{"compound": "Li2ZrMoO6", "space_group": "R3", "method": "DFT-HSE06", "electronic dielectric constant": 4.56, "frequency of the lowest Γ-point optical mode [cm-1]": 156, "highest phonon frequency at Γ with the non-analytical term correction [cm-1]": 918}
{"compound": "cubic RhBe4Ge", "space_group": "F-43m", "method": "DFT-PBE", "mean atomic volume [A^3/atom]": 10.0}
{"compound": "monoclinic LuOI", "space_group": "C2/m", "method": "r²SCAN+D4", "energy above the convex hull of competing phases [meV per atom]": -82}
{"compound": "CaPtH5", "space_group": "Immm", "method": "DFT-r2SCAN", "mean atomic volume [A^3/atom]": 9.5}
{"compound": "Li3AgCr2O8", "space_group": "P-4", "method": "DFT-r2SCAN", "mean atomic volume [A^3/atom]": 13.3}
{"compound": "hexagonal NaHg2", "space_group": "P6/mmm", "method": "DFT-r2SCAN", "volumetric mass density [g/cm³]": 9.67, "energy above the convex hull of competing phases [meV per atom]": -19, "E_coh per atom [eV per atom]": 0.94, "D(E_F) [per eV per atom]": 0.32, "experiment": "density = 9.96 g/cm³ (modified AlB2 type, X-ray density from lattice parameters)"}
{"compound": "tetragonal BaMg2F6", "space_group": "P4/mmm", "method": "r²SCAN, of the electrons alone, at long wavelengths", "index of refraction": 1.431, "birefringence magnitude": 0.037}
{"compound": "hexagonal BaHSI", "space_group": "P6_3mc", "method": "DFT-HSE06", "computed bandgap [eV]": 4.83}
{"compound": "orthorhombic Ba3Au", "space_group": "Immm", "method": "DFT-r2SCAN", "mean atomic volume [A^3/atom]": 54.8}
{"compound": "ScMgIr2", "space_group": "Fm-3m", "method": "DFT-PBEsol", "square-wire resistivity ρ (w = 8 nm, T = 300 K, SOC included) [micro-ohm cm]": 11.5}
{"compound": "monoclinic K2Cd2O3", "space_group": "P2_1/c", "method": "a calculation of effective masses (r²SCAN on HSE06's structure, without spin-orbit coupling)", "energy separation between the VBM and the opposite-spin valence band edge [eV]": 0.00, "mean m* of the heavier charge carrier (r²SCAN) [m_e]": 1.63}
{"compound": "cubic Li4(BH4)(NH2)3", "space_group": "I2_13", "method": "DFT-r2SCAN", "maximum thickness-extensional electromechanical coupling k_t² [%]": 0.1, "maximum longitudinal piezoelectric constant e_33 [C/m2]": 0.04, "largest thin-film transverse piezoelectric coefficient e31,f [C/m2]": 0.04, "(e31,f²/ε)_max [GPa]": 0.0, "hydrostatic piezoelectric coefficient d_h [pC/N]": 0.0, "k²_max (thickness-shear mode) [%]": 0.2}
{"compound": "Nb2Zn3Ga3", "space_group": "R-3m", "method": "phonons alone in PBEsol, at 300 K", "electron λ_mfp(300 K) [nm]": 11.7}
{"compound": "hexagonal Re2PtC", "space_group": "P-6m2", "method": "DFT-r2SCAN", "magnetization M [μ_B/atom]": 0.00}
{"compound": "monoclinic NaMgCd3P3", "space_group": "Cm", "method": "DFT-r2SCAN", "m_h* along the heaviest direction [m_e]": 4.58, "VB1–VB2 splitting at the VBM [eV]": 0.20, "minimum energy separation to the next conduction band for states near the CBM [eV]": 1.46, "minimum splitting between the top two valence bands near the VBM [eV]": 0.14, "average effective mass of the heavier carrier [m_e]": 0.35}
{"compound": "tetragonal SrIr2Ge2", "space_group": "I4/mmm", "method": "DFT-PBEsol", "mean atomic volume [A^3/atom]": 18.6}